First-principles data

Crystal; Symmetry; Case; Functional; Remark; Result
Sr₃CoRuO₆; C2/c; neutral vacant Co site (Va_{Co}), Co-rich; r²SCAN+U; -; E_form 0.60 eV
ordered zinc blende In₀.₅Ga₀.₅As; -; Mgᵢ migration, +2 charge state; RPA+ on HSE06's orbitals; The program warned of gap_may_close; E_mig (within the (0 0 1) plane) 0.87 eV
Mo₃Co₂N; P4₁32; (100) surface, terminated by Mo over Co; DFT (r2SCAN); -; Δz of surface Mo (positive away from the slab center) -0.17 Å
4H-SiC; -; Cl incorporated on the C sublattice adjacent to O in an interstitial position (Cl_{C}–Oᵢ); hybrid DFT (HSE06); -; "M_tot (q = +3) 0 Bohr magnetons; M_tot (q = +1) 0 Bohr magnetons; M_tot (q = 0) 1 Bohr magnetons; M_tot (q = -1) 0 Bohr magnetons"
Cu₂CdSiSe₃S; Cm; (112̄) surface, terminated by Cu over S and, on the other side, terminated by Se over Si; DFT (r2SCAN); -; "mean surface excess energy per unit area 0.45 J m-2; half the trace of the mean surface stress tensor (tensile positive) 0.2 N/m"
α-GaGeTe; -; H in an interstitial position (Hᵢ); hybrid DFT (HSE06); -; "(+/−) charge transition level above the VBM 0.28 eV; (+/−) charge transition level below the CBM 0.61 eV"
LiGaO₂; Pna2₁; (110) surface, terminated by LiO over Li; DFT (r2SCAN); -; "Δz of surface O (positive away from the slab center) 0.09 Å; Δz of surface Li (positive away from the slab center) 0.08 Å"
NaYRuH6; F-43m; Y vacancy; r²SCAN with HSE06 band edges; further charges may be stable; "no-phonon line energy for hole trapping by the defect in charge state -3 2.31 eV; Franck–Condon relaxation energy on hole trapping by the -3 charge state 0.38 eV; avg. phonon energy (h⁺ capture at q = -3) 62 meV; lower bound on the HR factor for hole capture at charge -3 6.1; classical barrier for nonradiative hole capture in charge state -3 2.44 eV; emission peak energy for radiative hole capture in charge state -3 1.93 eV"
monoclinic SrAl₂O₄; -; O interstitial (Oᵢ); r²SCAN with HSE06 band edges; -; "(+/0) charge transition level above the VBM 0.70 eV; (+/0) charge transition level below the CBM 5.25 eV; (0/−) charge transition level above the VBM 2.73 eV; (0/−) charge transition level below the CBM 3.22 eV; (−/2−) charge transition level above the VBM 3.03 eV; (−/2−) charge transition level below the CBM 2.92 eV"
bixbyite In2O3; Ia-3; Al on In's site next to C on O's site; PBE0; "Al_In–C_O(+6) may not be converged; C_O(+6) may not be converged"; E_bind (Al_{In}[0] + C_{O}[6+] ⇌ (Al_{In}–C_{O})[6+], > 0 is attractive) 1.27 eV
AsP; C2/m; -; r²SCAN+rVV10; -; "P–P nearest-neighbor distance 2.27 Å; closest As–P contact distance 2.42 Å"
C2H6CuISe; P21/c; -; r²SCAN+rVV10; -; "E_exf per unit area 12.1 meV Å⁻²; E_exfoliation 21 meV atom⁻¹; monolayer ionization energy 4.64 eV; depth of the monolayer conduction band minimum below the vacuum level 1.60 eV"
Sr₂GeO₄; Pna2₁; H in an interstitial position (Hᵢ); DD-RSH-CAM; -; "(+/−) charge transition level above the VBM 5.47 eV; (+/−) charge transition level below the CBM 1.92 eV"
ordered ZnSe₀.₇₅S₀.₂₅; R3m; S-on-Se antisite (S_{Se}), site 3a at 0 0 0.81, in the growth that favours it most; r²SCAN with HSE06 band edges; -; formation energy with the Fermi level at midgap 0.07 eV
Tc₃Se₄I; P2₁/c; electron trapped by its own lattice distortion; r²SCAN+rVV10; no self-trapped carrier was found; E_trap 0.00 eV
Ba₃Hf₂O₇; I4/mmm; N incorporated on the O sublattice (N_{O}), site 8g at 0 0.5 0.1; r²SCAN with HSE06 band edges; further charges may be stable; "number of unpaired spins in charge state +3 2; number of unpaired spins in charge state +2 1; number of unpaired spins in charge state 0 1; number of unpaired spins in charge state -1 0.00"
trigonal FeGa₂S₄; -; (0001) surface, terminated by S over Ga; r²SCAN+rVV10; -; "work of cleavage 16.9 meV Å⁻²; directionally averaged tensile surface stress 0.1 N/m"
Sc₂Nb; C2/m; (100) surface, terminated by Sc over ScNb; DFT (r2SCAN); -; Δz of surface Sc (positive away from the slab center) 0.02 Å
BaThBr₆; Pmma; Br interstitial (Brᵢ), in the growth that favours it most; r²SCAN+rVV10 with HSE06 band edges; -; formation energy with the Fermi level at midgap 1.93 eV
LaCu₂O₄; C2/c; (111) surface, terminated by Cu over O, from the bulk band edges; DFT (r2SCAN); -; conduction band minimum below the vacuum level 4.59 eV
chalcopyrite AgInTe₂; -; (101) surface, terminated by Ag over Te and Ag, from the bulk band edges; hybrid DFT (HSE06); -; ionisation energy 5.39 eV
Cr₂GaN MAX phase; -; (101̄0) surface, terminated by Ga over 2 Cr; DFT (r2SCAN); -; magnetization integrated within the sphere around each topmost Cr atom 2.38 Bohr magnetons
SrSmCuS3; Pnma; (101) surface, ending in Cu over half a plane of S and S; DFT (r2SCAN); -; E_surf 0.62 J m-2
SiAs₄Se₈; F4̄3m; Se-on-As antisite (Se_{As}); r²SCAN+rVV10 with HSE06 band edges; -; "no-phonon line energy for hole trapping by the defect in charge state 0 0.61 eV; Franck–Condon relaxation energy on hole trapping by the 0 charge state 0.40 eV; avg. phonon energy (h⁺ capture at q = 0) 14 meV; lower bound on the HR factor for hole capture at charge 0 28.7; classical barrier for nonradiative hole capture in charge state 0 0.03 eV"